Computed values

crystal & case & theory & remark & result \\
\hline
polar orthorhombic ZrO$_2$ (space group 29) with cation-site Ca at 3.12% and compensating O vacancies on 1.56% of the O sublattice & coherently strained (111) film, -1% biaxial, disorder represented by one Zr$_{31}$CaO$_{63}$ quasirandom cell, single ferroelectric domain, 1-axis long, 3-axis parallel to the fluorite-referenced polarization & DFT (LDA) & not checked against measurements & stress-form piezoelectric constant (e33) -1.92 C/m2; stress-form piezoelectric constant (e31) -0.72 C/m2; stress-form piezoelectric constant (e32) -1.79 C/m2; stress-form piezoelectric constant (e15) -0.08 C/m2; stress-form piezoelectric constant (e24) 0.74 C/m2 \\
non-crystalline InGaZnO$_4$ & O atom (bonded to 1 In, 1 Ga and 2 Zn; 3.51 Å from the defect) at interstitial H (charge -1; as a hydroxyl; nearest metals Zn at 2.2 Å, Zn at 2.3 Å, Ga at 2.4 Å, In at 2.7 Å and In at 3.0 Å) & DFT-r2SCAN & such values missed their lab check; a learned potential made the glass; it may ionize in a larger cell; metals trap two of the electrons, and in HSE06 such forms are almost never as stable as charge +1; includes a lasting rearrangement of the glass & ¹⁷O quadrupolar coupling constant C_Q 2.73 MHz; electric field gradient asymmetry parameter 0.58 \\